Formula, System, Theory, Remark, Result
a Si vacancy near the interface of SiO2 on Si0.75Ge0.25(001) strained to Si, "4.8 Å into the Si0.75Ge0.25 from interface 2, at a site bonded to 1 Ge + 3 Si", TASK, one site in one model; a nearby site is lower; a lower state of another sort isn't counted; the same calculation in HSE06 missed its lab check, 0/-1 CTL relative to the Si₀.₇₅Ge₀.₂₅ VBM 0.42 eV
a Si dangling bond (backed by two Si and one Ge) near the interface of HfO2/SiO2 on Si0.75Ge0.25(001) strained to Si, "0.5 Å into the Si0.75Ge0.25 from interface 1, the upper (001) face of Si0.75Ge0.25 against SiO2", DFT-HSE06, one site in one model; one charge is only metastable; this method failed its lab check on Si and SiC, +1/0 CTL relative to the Si₀.₇₅Ge₀.₂₅ VBM -0.08 eV
interstitial H near the interface of pseudomorphic Si on Si0.75Ge0.25(001), "1.3 Å into the Si from interface 1, bonded to 2 Si at charge +1, bonded to 1 Si at charge -1", DFT-HSE06, one site in one model; this method missed its lab check, "+1/-1 CTL relative to the Si₀.₇₅Ge₀.₂₅ VBM 0.58 eV; thermodynamic transition level (+1/-1), energy below the conduction band edge of Si₀.₇₅Ge₀.₂₅ 0.43 eV; defect level (+1/-1) above E_V of silicon 0.75 eV; thermodynamic transition level (+1/-1), energy below the conduction band minimum of Si 0.23 eV"